DFT results

Calculations on the etch step (*Ge)GeBr3 → *GeBr + GeBr2(g) (GeBr2 leaving; once the site has reacted with 2 Br2) on dimerized Ge(100)-(2×1) with one terminal Ge-Br bond per dimer atom (1.28 nm² cell) with r2SCAN+rVV10 (remark: includes the strain of a crowded layer; may include the relief of strain in an etched pit; other bonds change too) yield a length of the new Ge-Br bond in the product of 2.52 Å.